Crystal, Symmetry, Case, Functional, Result, expt.
tetragonal Na5Sb4, I4/mmm, -, r2SCAN+rVV10, D_calc 4.19 g/cc; E_hull (compound itself excluded from the hull) 108 meV per atom; E_coh per atom 2.23 eV atom⁻¹; total density of states (TDOS) at EF 0.30 per eV per atom, -
orthorhombic Na4TlSe, Cmcm, spin polarisation off, r2SCAN+rVV10, D_calc 3.92 g/cc; E_coh per atom 2.25 eV atom⁻¹; total density of states (TDOS) at EF 0.126 per eV per atom, -
TiNiBe4, F-43m, -, DFT-r2SCAN, D_calc 4.10 g/cc; E_hull (compound itself excluded from the hull) 86 meV per atom; E_coh per atom 4.35 eV atom⁻¹; total density of states (TDOS) at EF 0.07 per eV per atom, -
NaBO2, R-3c, -, DFT-r2SCAN, D_calc 1.57 g/cc; E_hull (compound itself excluded from the hull) 98 meV per atom; E_coh per atom 5.57 eV atom⁻¹, "NaBO2 (hexagonal, R-3c): density = 2.464 g/cm³"
tetragonal Y2Pt2Pb, P4/mbm, -, DFT-r2SCAN, D_calc 11.45 g/cc; E_hull (compound itself excluded from the hull) -19 meV per atom; E_coh per atom 5.62 eV atom⁻¹; total density of states (TDOS) at EF 0.45 per eV per atom, -
half-Heusler MgCuBi, F-43m, -, r2SCAN+rVV10, D_calc 7.77 g/cc; E_hull (compound itself excluded from the hull) 28 meV per atom; E_coh per atom 2.98 eV atom⁻¹; total density of states (TDOS) at EF 0.15 per eV per atom, -
triclinic PbGeBr2Cl2, P1, -, rev-vdW-DF2, D_calc 4.55 g/cc; E_hull (compound itself excluded from the hull) 51 meV per atom, -
Li2CdTl, Fm-3m, -, DFT-r2SCAN, D_calc 7.22 g/cc; E_hull (compound itself excluded from the hull) 10 meV per atom; E_coh per atom 1.83 eV atom⁻¹; total density of states (TDOS) at EF 0.29 per eV per atom, -
orthorhombic ReGa3, Pnma, -, DFT-r2SCAN, D_calc 10.19 g/cc; E_hull (compound itself excluded from the hull) 20 meV per atom; total density of states (TDOS) at EF 0.25 per eV per atom, -
Cu2CoAlO4, P2/m, -, DFT-r2SCAN, D_calc 5.85 g/cc; E_hull (compound itself excluded from the hull) -3 meV per atom; E_coh per atom 5.13 eV atom⁻¹, -
orthorhombic AcIrB, Cmce, -, DFT-PBE, D_calc 11.59 g/cc; E_hull (compound itself excluded from the hull) 47 meV per atom; E_coh per atom 6.33 eV atom⁻¹; total density of states (TDOS) at EF 0.39 per eV per atom, -
MgPt2Si, P21, -, DFT-r2SCAN, D_calc 11.97 g/cc; E_hull (compound itself excluded from the hull) 54 meV per atom; E_coh per atom 5.22 eV atom⁻¹; total density of states (TDOS) at EF 0.25 per eV per atom, -
orthorhombic TiVH3, Cmmm, -, DFT-r2SCAN, D_calc 4.34 g/cc; E_hull (compound itself excluded from the hull) 70 meV per atom; E_coh per atom 3.63 eV atom⁻¹; total density of states (TDOS) at EF 0.09 per eV per atom, -
hexagonal ZrI3, P63/mcm, -, r2SCAN+D4, D_calc 5.00 g/cc; E_hull (compound itself excluded from the hull) 7 meV per atom; total density of states (TDOS) at EF 0.34 per eV per atom, density = 5.18 g/cm³ (hexagonal)
Rh2AgH2, I4/mmm, -, DFT-r2SCAN, D_calc 10.51 g/cc; E_coh per atom 3.60 eV atom⁻¹; total density of states (TDOS) at EF 0.554 per eV per atom, -
LiPO3, P64, -, r2SCAN+rVV10, D_calc 1.54 g/cc; E_hull (compound itself excluded from the hull) 129 meV per atom; E_coh per atom 5.10 eV atom⁻¹, "LiPO3 (monoclinic, P2/c): density = 2.461 g/cm³"
tetragonal Li2Al5H, I-4m2, -, DFT-r2SCAN, D_calc 2.11 g/cc; E_coh per atom 3.03 eV atom⁻¹; total density of states (TDOS) at EF 0.222 per eV per atom, -
rhombohedral CsSbB6O12, R-3, -, r2SCAN+rVV10, D_calc 3.59 g/cc; E_coh per atom 6.21 eV atom⁻¹, -
tetragonal Cs2TiOF4, P4/nmm, -, r2SCAN+rVV10, D_calc 3.99 g/cc; E_hull (compound itself excluded from the hull) 6 meV per atom; E_coh per atom 5.01 eV atom⁻¹, -
monoclinic K4HfTe3Cl2, P21/m, -, r2SCAN+rVV10, D_calc 4.00 g/cc; E_hull (compound itself excluded from the hull) 7 meV per atom; E_coh per atom 3.67 eV atom⁻¹, -
orthorhombic RbN3, Cmcm, -, r2SCAN+rVV10, D_calc 2.99 g/cc; E_hull (compound itself excluded from the hull) 17 meV per atom; E_coh per atom 4.03 eV atom⁻¹, "RbN3 (tetragonal F5_2, I4/mcm): density = 2.787 g/cm³"
tetragonal SnF2, -, -, rev-vdW-DF2, D_calc 4.80 g/cc; E_hull (compound itself excluded from the hull) -41 meV per atom, "SnF2 (monoclinic, C2/c): density = 4.85 g/cm³"
tetragonal Na2HfF6, P42/mnm, -, DFT-r2SCAN, D_calc 4.31 g/cc; E_hull (compound itself excluded from the hull) 13 meV per atom; E_coh per atom 5.18 eV atom⁻¹, -
rhombohedral LaAu3In4, R-3m, -, DFT-r2SCAN, D_calc 9.72 g/cc; E_hull (compound itself excluded from the hull) 58 meV per atom; E_coh per atom 3.47 eV atom⁻¹; total density of states (TDOS) at EF 0.55 per eV per atom, -
hexagonal Li3Mg3GaPb2, P-62m, -, DFT-r2SCAN, D_calc 5.06 g/cc; E_coh per atom 2.30 eV atom⁻¹; total density of states (TDOS) at EF 0.291 per eV per atom, -
Sc2CO, P63/mmc, -, DFT-r2SCAN, D_calc 4.03 g/cc; E_coh per atom 6.65 eV atom⁻¹, -
α-Sr2V2O7, P-1, -, DFT-r2SCAN, D_calc 4.04 g/cc; E_hull (compound itself excluded from the hull) -33 meV per atom; E_coh per atom 6.02 eV atom⁻¹, -
orthorhombic CuSe, Pmmn, -, r2SCAN+rVV10, D_calc 6.50 g/cc; E_coh per atom 3.49 eV atom⁻¹; total density of states (TDOS) at EF 0.49 per eV per atom, "CuSe (P63/mmc): cohesive energy = 603 kJ/mol, or 3.12 eV per atom (heats of formation); CuSe (klockmannite, P63/mmc): density = 5.99 g/cm³ (natural mineral)"
hexagonal La3TiBi5, P63/mcm, -, r2SCAN+rVV10, D_calc 9.43 g/cc; E_hull (compound itself excluded from the hull) -19 meV per atom; E_coh per atom 4.34 eV atom⁻¹; total density of states (TDOS) at EF 0.33 per eV per atom, -
orthorhombic TlSb3O4I2, Amm2, -, DFT-r2SCAN, D_calc 6.56 g/cc; E_hull (compound itself excluded from the hull) 107 meV per atom; E_coh per atom 3.41 eV atom⁻¹, -
Ca2Cd2P2Te, R-3m, -, r2SCAN+rVV10, D_calc 4.74 g/cc; E_hull (compound itself excluded from the hull) 8 meV per atom; E_coh per atom 3.44 eV atom⁻¹, -
rhombohedral YAlBr6, R3, -, DFT-r2SCAN, D_calc 3.80 g/cc; E_hull (compound itself excluded from the hull) 22 meV per atom; E_coh per atom 3.65 eV atom⁻¹, -